Computed values

compound, symmetry, system, theory, remark, result
Ca3C16IBr, "R3m, rhombohedral", -, r²SCAN+rVV10, -, largest {hkl} Wulff area fraction 82 %; crystal elongation from the Wulff construction 1
Sc8RbCl8, "R-3m, rhombohedral", -, PBEsol, -, cell volume per atom 26 Å^3/atom
SnTeO4F2, P-421m, no spin, r²SCAN+rVV10, -, calculated energy band gap 2.2 eV
(0 1 0)-oriented Ga2InZnAs3Te surface, "Pmn2_1, orthorhombic", -, r²SCAN+rVV10, -, CBM depth below vacuum (semi-local functional) 4.42 eV; semilocal ionization energy 5.03 eV
NiFe2P2O8, "P2_1/c, monoclinic", neutral vacant oxygen site, r²SCAN+U, -, M_tot(with vacancy) − M_tot(pristine) 0.00 μB
(1 0 1)-oriented OsRu2Zr3B3 surface, "P2/m, monoclinic", -, r2SCAN, -, workfunction 3.8 eV
Pb3Hf2O10, Pca21, -, HSE06, -, calculated min. direct gap 1.02 eV; calculated Eg^SOC 1.04 eV
TiV2O4, Cmmm, -, r2SCAN, -, calculated min. direct gap 0.49 eV
NaTaO6S, "I4/mcm, tetragonal", -, r2SCAN, -, magnetization M 0.0 μ_B/atom
(2 2 1)-oriented AlZr3 surface, "Pm-3n, cubic", -, r2SCAN, -, specific surface energy 1.8 J/m^2
C12As4N12BrF31, "P1, triclinic", -, HSE06+D3, -, calculated min. direct gap 5.30 eV; calculated Eg^SOC 5.21 eV; crystal density 2.51 g/cm³; E_compound − E_competing phases 148 meV atom⁻¹
CaY7Ge8Te24, R3, -, r²SCAN+rVV10, -, modulus of elasticity in shear 13 GPa; elastic modulus 34 GPa
Ti3Li2Si3C, "P6_3/mcm, hexagonal", face: (0 0 1), r2SCAN, -, A({0001})/A_total from the Wulff construction 5 %
Sc6CsSe8, "P2/m, monoclinic", -, r2SCAN, -, formation enthalpy -1.9 eV atom⁻¹
(0 2 1)-oriented Mo2N3 surface, "Cm, monoclinic", -, r2SCAN, -, specific surface energy 2.2 J/m^2
Mg8Ni15PtO24, Cmm2, -, r²SCAN+U, -, maximum atomic magnetic moment μ_max 1.67 μB; magnetisation μ0M 0.05 T; energy gain of the FM state over the most stable alternative spin configuration -67 meV per magnetic atom
(2 0 1)-oriented FeAs2O4 surface, "P4_2/mbc, tetragonal", -, r²SCAN+U+rVV10, -, specific surface energy 0.6 J/m^2
AlCaLiN2, "P2_1/c, monoclinic", -, r2SCAN, -, high-frequency dielectric constant ε∞ (r2SCAN) 4.81
BeZnO2, "Pna2_1, orthorhombic", -, r2SCAN, -, crystal density 4.90 g/cm³; E_compound − E_competing phases 27 meV atom⁻¹
FeMnYO4, "P2_1/c, monoclinic", -, HSE06, -, maximum atomic magnetic moment μ_max 4.01 μB; magnetisation μ0M 0.00 T; energy gain of the FM state over the most stable alternative spin configuration -123 meV per magnetic atom
AlCuCs2Cl5F, "P-1, triclinic", -, HSE06, -, calculated energy band gap 4.8 eV
(0 0 1)-oriented Ta4N5 surface, "I4/m, tetragonal", -, r2SCAN, -, workfunction 2.9 eV
Nb4Au2N3, "R-3m, rhombohedral", -, revTPSS, -, magnetization M 0.0 μ_B/atom
Pt2La2O5, "P4_2/m, tetragonal", -, HSE06, -, calculated energy band gap 3.2 eV
Mo12In3RbSe5S7, "Pm, monoclinic", -, HSE06, -, calculated energy band gap 0.1 eV
Ru2BaSi, "Cmcm, orthorhombic", -, RPBE, −0.74 eV on another face, nitrogen adsorption energy calculated with the RPBE functional -1.59 eV
NaSrScMoO6, Pc, -, r2SCAN, -, magnetization M 0.0 μ_B/atom
La3Ga3Ir2O12, Ia-3d, -, r2SCAN, -, formation enthalpy -2.4 eV atom⁻¹
AlTlNaKF6, "F-43m, cubic", -, r2SCAN, -, cell volume per atom 14 Å^3/atom
NbHfC2, "R-3m, rhombohedral", -, r2SCAN, -, weighted surface energy γ̄ (Wulff shape) 1.68 J/m^2; largest {hkl} Wulff area fraction 100 %; flatness of the Wulff polyhedron 1; crystal elongation from the Wulff construction 1; sphericity of the equilibrium crystal shape 0.81; E_form (5 nm NP) -0.704 eV atom⁻¹
TaAu2LiO4, "C2/c, monoclinic", -, HSE06, -, magnetization M 0.0 μ_B/atom
Fe4BeGeB2, I4/mcm, -, r2SCAN, -, incompressibility 196 GPa